Computed values

At the RPBE level, a single Cu atom adsorbed on a pseudomorphic Rh single layer on Cu(111) (remark: the same calculation in r2SCAN+rVV10 missed its lab check on metal adatoms; the program warned about an electronic state; the added element's arrangement is assumed) shows an Eb of the adatom relative to the free atom (negative = bound) of -2.448 eV.
According to r²SCAN, a N_O-V_O pair in α-alumina [R-3c] (q = -1) has a 2-atom average of the Al net atomic charge (Bader) at 1.5 Å from the defect center of 2.45 e, an Al Bader charge (one atom, 2.2 Å from the defect center) of 1.90 e, an O Bader charge (one atom, 2.2 Å from the defect center) of -1.70 e, an Al Bader charge (one atom, 2.3 Å from the defect center) of 2.49 e, a 2-atom average of the O net atomic charge (Bader) at 2.4 Å from the defect center of -1.69 e and an Al Bader charge (one atom, 2.8 Å from the defect center) of 1.72 e.
At the r2SCAN+rVV10 level, the reaction Ru(EtCp)2 → C14H17Ru* + H* (by C-H scission; Ru(EtCp)2 = bis(ethylcyclopentadienyl)ruthenium) at a full inhibitor layer of hexafluoroacetylacetone (enol) (bound by Hhfac → C5HO2F6* + ½ H2; 2.5 per nm²), less one molecule per cell, on clean Ru(0001) surface (surface cell area 1.57 nm²) shows a transition-state C–H distance (reacting atoms) of 1.62 angstrom, a transition-state H–Ru distance (reacting atoms) of 1.65 angstrom and a transition-state C–Ru distance (reacting atoms) of 2.38 angstrom.
According to ωB97M-V//ωB97X-D3(BJ), the gas-phase dissociation MeCHO⁺ → HCO + CH3⁺ (parent molecule: acetaldehyde) (remark: not checked against measurements) has an energy change on dissociation at 0 K of 3.26 eV.
According to optB88-vdW//rev-vdW-DF2, hexagonal zirconium trichloride [P6_3/mcm] (remark: not checked against measurements; has imaginary modes; open d shells are described poorly without a U) has a ΔfG at T = 200 °C, harmonic, referenced to Zr(s) + Cl2(g) at p(Cl2) = 1 bar of -1.715 eV/atom, a ΔfG at T = 300 °C, harmonic, referenced to Zr(s) + Cl2(g) at p(Cl2) = 1 bar of -1.658 eV/atom and a ΔfG at T = 400 °C, harmonic, referenced to Zr(s) + Cl2(g) at p(Cl2) = 1 bar of -1.602 eV/atom.
At the r2SCAN+rVV10 level, monoclinic (P21/c) ZrO2 with Lu on 6.25% of the cation sites and compensating vacancies on 1.56% of the O sites (stress-free, one quasi-random Zr30Lu2O63 cell) shows a mean static relative permittivity at constant strain of 19.3, a lowest principal static κ at fixed strain of 16.0, a middle principal static relative permittivity at fixed strain of 20.3 and a largest principal static εr at constant strain of 21.7.
At the r2SCAN+rVV10 level, the reaction BuSH → SBu* + H* (by S-H scission, opening one of the surface's Si-O bonds; BuSH = butanethiol) on α-cristobalite SiO2(101) surface with 4.9 Cl atoms per nm² (surface cell area 1.63 nm²) (remark: not checked against measurements) shows a reaction energy from the separated reactants to the adsorbed products of 0.96 eV.
According to GGA-PBEsol, cubic molybdenum [Im-3m] has a cohesive energy of 7.12 eV/atom. Measurements on it find a cohesive energy of 157.3 kcal/mol (bcc, enthalpy of atomization).
At the PBEsol ΔSCF on r2SCAN+rVV10 geometries level, an O atom (in a molecule with no bond to the surface; bonded to H and C; accepting an H bond from O, donating an H bond to O) of intact adsorbed iPrOH on Si(100)-(2×1) with every dimer capped by one OH and one H, the OH groups aligned on one side of the row (adsorption density 0.85 nm⁻²) (remark: not checked against measurements) shows a core-level O 1s binding-energy shift (relative to O bonded to H and C in gaseous iPrOH) of -1.53 eV.
According to r2SCAN with half a core hole, an O atom (neighbours In at 2.04 Å (which has 4 O), In at 2.06 Å (5 O), In at 2.09 Å (5 O); 2.54 Å from the defect) at an O vacancy (charge 0; the missing O was bonded to 2 In and 1 Ga; nearest metals Ga at 1.6 Å, In at 2.2 Å, In at 2.6 Å, Ga at 3.0 Å and In at 3.6 Å) in amorphous indium-gallium oxide (3:1 In:Ga) (spectral broadening 1 eV, measured ZnO peak used as the energy calibration standard) (remark: such values missed their lab check; a learned potential made the glass) has an oxygen K-edge XAS onset (0.25 Mb cross-section threshold) of 531.09 eV, a center of mass of the O K-edge XAS spectrum between 528 and 548 eV of 538.31 eV, a X-ray absorption peak energy Ep (O K edge, 1st of 2 peaks) of 533.7 eV and an energy of the 2nd of 2 peaks in the O K-edge XANES of 542.0 eV.
According to r²SCAN, an O vacancy with two H inside, in amorphous InZnO (cation ratio In:Zn = 1:5) (sample size 6 (sites that can act as electron traps), Fermi level at EC) (remark: a learned potential made the glass; not checked against measurements) has a fraction of sites for which q = +2 is the stable charge state of 100 %.
At the GGA-PBEsol level, a cluster of 6 Ru atoms on the bare RuO2(110) surface (energetically preferred 3D or upright adsorption geometry) (remark: the slab's magnetism may be an artefact) shows a minimum Ru-Ru interatomic distance in the cluster of 2.22 angstrom, a shortest distance to a surface O atom of 1.95 angstrom, an overall charge state of the cluster from Bader charge analysis of 1.80 e, a Σm_Hirshfeld over the cluster atoms (spin only) of 0.0 μ_B and a metal–support adhesion energy of the whole cluster, with the free cluster held in its adsorbed shape (positive if bound) of 11.32 eV.
At the binary-encounter-Bethe (BEB) theory on Hartree-Fock orbitals with an ωB97M-V threshold level, gaseous SnCl2I (name: dichloroiodotin) (remark: not checked against measurements) shows an electron-impact total ionization cross section (TICS) at 10 eV of 0.110 Å², an electron-impact total ionization cross section (TICS) at 12 eV of 0.699 Å², an electron-impact total ionization cross section (TICS) at 15 eV of 2.89 Å², an electron-impact total ionization cross section (TICS) at 20 eV of 6.77 Å², an electron-impact total ionization cross section (TICS) at 30 eV of 11.3 Å² and an electron-impact total ionization cross section (TICS) at 50 eV of 14.4 Å².
According to r2SCAN on r2SCAN+rVV10 geometries, reacted MgCp2 (split into C5H5Mg (on O and Zn) and C5H5 (on In)) on bare amorphous InGaZnO4 (coverage 0.86 per nm²) (remark: one small patch, and a learned potential made the glass; other products may be lower) has a vacuum level (VL) shift due to the adsorbate, referenced to the adsorbate-free surface of -0.42 eV.
According to r²SCAN, an O atom (bonded to 2 Ga and 1 Zn at 1.82 to 2.02 Å) in amorphous InGaZnO_x (In/Ga/Zn molar ratio 1/2/1) (no defects, quench #3) (remark: such values missed their lab check; a learned potential made the glass) has a ¹⁷O quadrupolar coupling constant C_Q of 4.85 MHz and a quadrupolar asymmetry parameter ηQ of 0.89.
At the r²SCAN level, an O atom (bonded to 2 In, 1 Ga and 1 Zn; 2.93 Å from the defect) at an O vacancy (charge +2; the missing O was bonded to 2 In, 1 Ga and 1 Zn; nearest metals In at 2.1 Å, Zn at 2.4 Å, Ga at 2.4 Å, In at 2.7 Å and In at 3.5 Å) in amorphous In-Ga-Zn oxide (In:Ga:Zn = 2:1:1) (remark: such values missed their lab check; a learned potential made the glass; the structure isn't a minimum in HSE06) shows a ¹⁷O quadrupolar coupling constant C_Q of -1.15 MHz and a quadrupolar asymmetry parameter ηQ of 0.51.
At the transition-state theory on HSE06-D3(BJ)//r2SCAN+rVV10 level, the reaction C2H5O* + H2O → EtOH + OH* at a full inhibitor layer of ethanol (bound by EtOH + OH* → C2H5O* + H2O; 4.1 per nm²) on amorphous TiO2 with 4.1 OH/nm² (at a gas pressure of 10 Pa, in a 1.46 nm² simulation cell) (remark: r2SCAN+rVV10 missed its lab check on layers' densities and losses; one patch of a glass that a learned potential made) shows an Ea(from adsorbed state, 250 °C) in the Arrhenius rate law of 0.73 eV, a base-10 logarithm of the unimolecular rate constant from the adsorbed state in s⁻¹ at 250 °C of 5.8, a log10 of the reverse rate constant in s⁻¹ at 250 °C of 10.4, an Ea,des of the gaseous product at 250 °C (Arrhenius) of 0.52 eV, a lg(k_des/s⁻¹) for gaseous product desorption, T = 250 °C of 12.6 and a base-10 logarithm of the reactive sticking coefficient, 250 °C of -4.4.
At the r2SCAN+rVV10 level, bis(ethylcyclopentadienyl)ruthenium adsorbed on a full inhibitor layer of (dimethylamino)trimethylsilane (bound by SiMe3(NMe2) → SiC5H14N* + ½ H2; 2.0 per nm²) on clean W(110) surface (surface cell area 1.48 nm²) (remark: not checked against measurements) shows a molecular adsorption energy, E(surface + molecule) − E(surface) − E(molecule) of -0.65 eV.
At the r2SCAN with semicore states level, an O atom (bonded to 1 In and 2 Ga at 1.82 to 2.06 Å) in amorphous InGaZnO_x (In/Ga/Zn molar ratio 1/4/1) (no defects, quench #2) (remark: such values missed their lab check; a learned potential made the glass; the sign means little, as η is near 1) shows a ¹⁷O quadrupolar coupling constant C_Q of 4.67 MHz.
According to r2SCAN with semicore states, an In atom (bonded to 6 O at 2.05 to 2.62 Å) in amorphous InGaZnO_x (In/Ga/Zn molar ratio 3/1/1) (no defects, quench #1) (remark: such values missed their lab check, which had only other elements; a learned potential made the glass) has a nuclear quadrupole interaction constant C_Q(¹¹⁵In) of 233 MHz.
According to r2SCAN+rVV10, Ru_i in tungstenite (tungsten disulfide) [P6_3/mmc] has a shortest Ru–S bond length, q = +2 of 2.38 angstrom.
At the ωB97X-D3(BJ) level, the vapor-phase conversion of CuCl and SiH2Cl2 into CuH and SiHCl3 by exchange of ligands shows a S(products) − S(reactants) at 298 K and 1 bar of -13.9 J/(mol K) and a ΔZPE_rxn of -7.9 kJ mol⁻¹.
At the rev-vdW-DF2 level, Al(CH3)2Cp adsorbed on Al/Sc-terminated Al3Sc(111) (remark: this method missed its lab check) shows a formation energy (against Al(CH3)2Cp(g)) of -1.38 eV and a formation energy with Al(s), CH4(g) and H2(g) as reference states of 5.67 eV.
According to B2GP-PLYP-D3(BJ)//ωB97X-D3(BJ), the gas-phase dissociative ionization e⁻ + AsHI → AsH + I⁺ + 2 e⁻ (remark: not checked against measurements) has a thermochemical onset at 0 K of 12.31 eV.
According to GGA-PBEsol, the polar Pca2₁ phase of ZrO2 with 6.25 cat.% Sc and compensating vacancies on 1.56% of O sites (ε = -2% (biaxial), (111) film, Zr30Sc2O63 SQS supercell, uniform P reversal along the tetragonal-mediated path) (remark: the same calculation in r2SCAN+rVV10 missed its lab check; probably an upper bound; real films switch at far lower fields) has an ideal coercive field from the steepest point of the switching energy profile, forward of 7.4 MV/cm and a backward-switching intrinsic Ec, from the steepest gradient of the energy–polarization path of 7.2 MV/cm.
At the r2SCAN on r2SCAN+rVV10 geometries level, the reaction As-As + H2O → As-OH + H-As of one molecule with one As-As bond in glassy As2Se3 (mean value for 3 representative bonds) (remark: barely checked against measurements; a learned potential made the glass; probably about 0.2 eV too low, to judge by coupled cluster on molecules; many such bonds gave no path; at some sites the attacked bond doesn't fully break; at some sites a higher saddle may lie on the way) shows an energy of the transition state with respect to the separated reactants (free molecule and glass) of 2.06 eV and a barrier height from the molecule's lowest-energy configuration adjacent to the bond of 2.33 eV.
At the HSE06 on r2SCAN+rVV10 geometries level, the (21-30)-oriented 180° domain wall in ZnO with the wurtzite structure (IDB* with kinks 2.5 u.c. apart, migration step = shift of the existing kinks, +1% biaxial strain ⊥ c) (remark: not checked against measurements; small changes of the gap are unreliable) shows a calculated E_gap (of a single domain, on the supercell's k-mesh) of 2.52 eV, a calculated E_gap (with the walls, on the supercell's k-mesh) of 2.53 eV, an E_VBM − E_VBM(single domain) of 0.02 eV and a CBM relative to the single-domain CBM of 0.02 eV.
According to rev-vdW-DF2, the band of the bend of SiH bonded to Ge and two Si (2 modes per cell) at the reacting site after the step GeH4(g) → GeH3* + H* (at the two atoms of one dimer (bare Si and bare Si)) on clean Si0.75Ge0.25(001)-2×1 (2.4 nm² cell) (remark: not checked against measurements; the product may have lower forms) has a surface-normal component of the infrared intensity per cell of 0.5 km/mol.
According to binary-encounter-Bethe (BEB) theory on Hartree-Fock orbitals with an ωB97M-V threshold, gaseous TMDSO (name: 1,1,3,3-tetramethyldisiloxane) (remark: not checked against measurements) has an ionization rate constant Kiz for Maxwellian electrons at Te = 2 eV of 2.7e-16 m³/s, an ionization rate constant Kiz for Maxwellian electrons at Te = 3 eV of 2.7e-15 m³/s, an ionization rate constant Kiz for Maxwellian electrons at Te = 5 eV of 2.1e-14 m³/s and an ionization rate constant Kiz for Maxwellian electrons at Te = 10 eV of 1.2e-13 m³/s.
According to GGA-PBEsol, site-exchange disorder in cubic ruthenium monosilicide [Pm-3m] (chemical long-range order 0.91 on a scale from 0 for random to 1 for ordered) has an atomic RMSD from ideal lattice sites of 0.18 angstrom and a largest principal strain against the perfect crystal at equal volume (in any cell, uncertain by up to 2 points) of 0.8 %.
At the rev-vdW-DF2 level, N2/ScSi(010) (Sc/Si-terminated, axis convention c < a < b) (remark: this method missed its lab check on binding energies) shows a harmonic free energy of adsorption at 10 Pa and 200 °C of 0.38 eV, a harmonic free energy of adsorption at 10 Pa and 300 °C of 0.61 eV and a harmonic free energy of adsorption at 10 Pa and 400 °C of 0.84 eV.
At the PBEsol ΔSCF on r2SCAN+rVV10 geometries level, a C atom (bonded to O and 2 C, and to Si of the surface) of intact adsorbed hexafluoroacetylacetone (enol) on bare CoSi2(111), ending in a Si-Co-Si trilayer (coverage 0.91 per nm²) (remark: its lab check passed, but had no case like this) shows an EB(C 1s) (EF = 0, calibrated to one experimental line) of 285.67 eV.